Simulation summary

## Li$_{2}$H$_{6}$PtO$_{6}$ [P$\bar{3}$, trigonal], atomically thin sheet, 2 monolayers
DFT-LDA results
calculated band gap E$_{g}$: 2.8 eV

## SiO$_{2}$ [Im$\bar{3}$m, cubic], neutral missing oxygen atom (V$_{\mathrm{O}}$) (site 1 of 2), periodic cell with 24 atoms
DD-r²SCANH results
calculated max. energy gap near E$_{F}$: 9.969 eV
calculated energy gap between occupied and unoccupied states: 9.969 eV
measured: undoped SiO2 (hexagonal, P3121): band gap 8.9 eV (direct)

## InAl$_{3}$N$_{2}$P$_{2}$ [P3m1, trigonal]
r2SCAN meta-GGA results
mean atomic volume: 16 A^3/atom

## AsNbO$_{4}$ [P$\bar{1}$, triclinic], atomically thin sheet, 1 ML
rVV10 results
conduction-band effective mass: 1.83 m_0

## SrAgIn$_{2}$Sn [I4mm, tetragonal], (100) surface, film 6.9 angstroms in thickness
HSE06 hybrid DFT results
electron work function: 3.9 eV

## B2 FeSi, germanium substituting for silicon (Ge$_{\mathrm{Si}}$), 1 out of 16
DFT-LDA results
remark: doubtful: it includes the strain energy of another functional's geometry
substitution energy: 1.3 eV

## HfZrC [P3m1, trigonal], nitrogen substituting for carbon (N$_{\mathrm{C}}$), 1 out of 9
r²SCAN+D3(BJ)-ATM results
substitution energy: -2.0 eV

## Cd5STe4 [Cm], (010) surface, 9.0 Å film
N12 results
conduction band minimum below the vacuum level: 3.7 eV

## Hf2ZrSe6 [C2/m], sheet, 1 layer
HSE06@PBE results
calculated lowest direct bandgap: 1.564 eV

## ScZrAl [I4mm, tetragonal], (100) surface, film 11.0 angstroms in thickness
DFT (PBEsol) results
electron work function: 3.6 eV

## TiTa$_{2}$Ru$_{4}$Al [P4/mmm, tetragonal], (110) surface, film 8.7 angstroms in thickness
HSE06 hybrid DFT results
calculated band gap E$_{g}$: 0.0 eV

## LaNi$_{2}$Si$_{2}$ [P4/nmm, tetragonal], (100) surface, film 4.0 angstroms in thickness
HSE06 hybrid DFT results
remark: doubtful: it includes the strain energy of another functional's geometry
γ$_{surf}$: 1.4 J m⁻²